DFT results

crystal & symmetry & system & method & remark & result \\
\hline
amorphous InZnO_x (In/Zn = 1/2) & - & O atom (bonded to 2 In and 1 Zn; to 3 In and 1 Zn without the defect; 2.98 Å from the defect) at an O vacancy (charge 0; the missing O was bonded to 3 In and 1 Zn; nearest metals In at 1.2 Å, Zn at 2.1 Å, In at 2.3 Å, In at 3.1 Å and In at 3.2 Å) & LAK on r2SCAN geometries & such values missed their lab check; a learned potential made the glass; the structure isn't a minimum in HSE06 & C_Q (e²qQ/h) of ¹⁷O 5.15 MHz \\
polar orthorhombic (Pca21) Hf0.5Zr0.5O2 with Al on 3.12% of the cation sites and Ta on 3.12% of the cation sites & - & stress-free, one quasi-random Hf15Zr15AlTaO64 cell, lowest unconstrained path found for polarization reversal in 32 formula units & r2SCAN+rVV10 & - & V‡ per cation site 33.34 Å^3; calculated VBM–CBM gap (at the transition state) 4.46 eV \\
Cu$_2$O(100) surface bearing 5.6 bridging OH groups per nm², representing the native oxide of copper & - & reaction O-H* + AlMe3 → O-AlMe2* + CH4 (AlMe3 = trimethylaluminium), A = 1.43 nm², P = 10 Pa & transition-state theory on optB88-vdW//r2SCAN+rVV10 & r2SCAN+rVV10 missed its lab check on sticking probabilities & Arrhenius activation energy of the surface reaction starting from the adsorbed state at 250 °C 0.40 eV; log10 of the rate constant from the adsorbed state in s⁻¹ at 250 °C 8.9; log10 k$_r$ (reverse reaction, k$_r$ in s⁻¹) at 250 °C -2.5; log10 of the reactive sticking coefficient at 250 °C 0.0 \\
aqueous Ge-H hydrolysis of the SiGe model cluster GeH(SiH$_3$)F-H by H2O & - & microsolvated by 3 additional waters, in pure water, associative channel & ωB97M-V/SMD//B3LYP-D4 & this method missed its lab check; ωB97M-V's barriers for Ge and SiGe are far above those from measured etch rates & maximum Gibbs energy rise from the reactants or any minimum to a later transition state at 25 °C 137.7 kJ/mol; log10 of the per-bond transition state theory rate in s⁻¹ at 25 °C in pure H2O -11.3 \\
TiN(100) surface carrying 8.4 adsorbed oxygen atoms per nm², with no adsorbates beforehand & - & reaction H2O(g) → O(surface) + H2(g), 0.71 nm² supercell & rev-vdW-DF2//r2SCAN+rVV10 & not checked against measurements; a rebuilt layer, which a real surface needn't reach; the slab may be too thin & ΔE$_r$ averaged over coverage from 0 to this value -0.71 eV \\
the gas-phase ion-pair formation e⁻ + YCl2(OMe) → YCl(OMe)⁺ + Cl⁻ + e⁻ & - & - & B2GP-PLYP-D3(BJ)//ωB97X-D3(BJ) & not checked against measurements & E$_{th}$ (thermochemical, 0 K) 7.73 eV \\
wurtzite ZnO & P63mc & Ti on Zn's site, charge +2 & PBEsol & - & Ti self-force constant along the softest principal axis 28.7 eV/Å²; Ti self-force constant in the principal direction of intermediate stiffness 30.8 eV/Å²; maximum principal value of the onsite force-constant tensor Φ$_{ii}$ of the titanium atom 30.8 eV/Å² \\
an O vacancy with added 2 F near the interface of amorphous Al2O3 on amorphous InGaZnO4 & - & 0.7 Å into the amorphous InGaZnO4 from interface 2 & HSE06 & one site in one model; shallow levels aren't counted & equilibrium charge state for E$_F$ = E$_{VBM}$ of a-InGaZnO$_4$ 2 e; defect charge state with the Fermi level at the conduction band edge of amorphous InGaZnO$_4$ 0.00 e \\